First-principles data

| crystal | method | work of separation [J/m²] | shortest distance across [Å] | interface dipole [eV] |
|---|---|---|---|---|
| Ca2Nb2O7 (110) [Fd-3m]/TiNiSn (110) [F-43m] interface | r2SCAN+rVV10 | 1.01 | 1.87 | -0.86 |
| LaCuOSe (102) [P4/nmm]/Ba2ZnN2 (001) [I4/mmm] interface | r2SCAN+rVV10 | 1.19 | 1.95 | 1.85 |